Simulation summary

| crystal | symmetry | system | method | remark | formation energy from the elements [eV/atom] | expt. |
|---|---|---|---|---|---|---|
| B20-type manganese monogermanide | - | - | DFT-LDA | doubtful: it includes the strain energy of another functional's geometry | -0.1 | - |
| In3Ga2Al3P7N | Cm | - | PET-OMat-S (machine-learned potential) | - | -0.3 | - |
| HfTi2Nb2C2N3 | Imm2 | - | r2SCAN+rVV10 | doubtful: it includes the strain energy of another functional's geometry | -1.4 | - |
| WMoTe4 | Pmn21 | sheet, number of layers: 1 | rev-vdW-DF2 | - | -0.1 | - |
| Hf4Zr2C3N3 | C2/m | - | DFT-LDA | - | -1.5 | - |
| ReSTe | R3m | sheet, number of layers: 1 | rev-vdW-DF2 | - | 0.1 | - |
| HfZrSi2 | Pmc21 | - | DFT (PBE) | doubtful: it includes the strain energy of another functional's geometry | -0.9 | - |
| Zr2NbCN2 | Imm2 | - | DFT (PBEsol) | - | -1.5 | - |
| potassium bismuthate (KBiO3) | R-3 | - | DFT (PBE) | - | -1.2 | - |
| orthorhombic calcium fluoride | - | - | DFT (PBEsol) | - | -3.9 | CaF2 (Fm-3m): formation enthalpy -1220 kJ/mol (298 K) |
| LiSbTi2O6 | R3 | - | DFT (PBE) | - | -2.4 | - |
| InGaAl4P6 | Cm | - | PBE+D3 | doubtful: it includes the strain energy of another functional's geometry | -0.5 | - |
| iron selenide (FeSe) | P4/nmm | - | DFT-LDA | doubtful: it includes the strain energy of another functional's geometry | -0.2 | formation enthalpy -69 kJ/mol (298 K) |
| MnP-type ruthenium monophosphide | - | - | DFT-LDA | doubtful: it includes the strain energy of another functional's geometry | -0.6 | - |
| Mo4S7Se | Cm | - | PBE+D2 | doubtful: it includes the strain energy of another functional's geometry | -0.9 | - |
| Ge4Te3S | - | sheet | SCAN | doubtful: it includes the strain energy of another functional's geometry | 0.0 | - |
| Co3Pt2Ni3 | P4mm | - | AM05 | doubtful: it includes the strain energy of another functional's geometry | 0.0 | - |
| CaIn2Si2 | P4mm | - | DFT (PBEsol) | - | 0.0 | - |
| Cr4MoW3N8 | P-3m1 | - | DFT (PBEsol) | doubtful | -0.6 | - |
| Al7InP4As2Sb2 | Cm | - | DFT (PBEsol) | - | -0.3 | - |
| cadmium diphosphide (CdP2) | I4122 | - | DFT (PBEsol) | - | -0.1 | - |
| PtPd2NiSi4 | Pm | - | DFT (PBE) | doubtful: it includes the strain energy of another functional's geometry | -0.5 | - |
| molybdenum monocarbide (MoC) | F-43m | - | DFT (PBE) | doubtful: it includes the strain energy of another functional's geometry | 0.4 | MoC (phase not stated): formation enthalpy -8.368 kJ/mol (298 K) |
| HfTa2TiO8 | Cmm2 | - | r2SCAN meta-GGA | doubtful: it includes the strain energy of another functional's geometry | -3.2 | - |